formula, space group, system, theory, remark, result
Pt2CuAl3, "P-4m2, No. 115", "Ni_Pt, substituted fraction x = 1/8", DFT (r2SCAN), -, DOS within ~0.4 eV of E_F 0.382 states/eV per atom
(001)-oriented Sc6Ru5Co surface, "Immm, No. 71", film 13.4 angstroms in thickness, DFT (r2SCAN), -, mean nearest-neighbor separation 2.709 Å; slab thickness d between the centres of the outermost atoms 11.16 Å; minimum nearest-neighbour distance 2.679 Å
(11-20)-oriented KLiS surface, "P63/mmc, No. 194", film 8.3 angstroms in thickness, DFT (LDA), doubtful: it includes the strain energy of another functional's geometry, γ_surf 0.6 J/m2
Mg2Rh2Zn, P4/mbm, "neutral Zn vacancy, 40-atom cell", DFT (r2SCAN), -, DOS within ~0.4 eV of E_F 0.569 states/eV per atom
Ba3Ta2O8, R-3m, "W substituting for Ta, 1 in 4", DFT (LDA), -, computed maximum gap around the Fermi energy 4.285 eV; computed occupied-unoccupied gap 0.000 eV
SrAg5Se4, "Immm, No. 71", "V_Ag[0] (4-fold site), cell size N_atoms = 30", DFT (LDA), -, DOS within ~0.4 eV of E_F 0.430 states/eV per atom
(100)-oriented In3Ga2PSb4 surface, "Imm2, No. 44", film 8.8 angstroms in thickness, DFT-PBEsol, -, conduction band minimum below the vacuum level 4.1 eV
SrRu2GeP, I4mm, -, TM, -, DOS within ~0.4 eV of E_F 0.459 states/eV per atom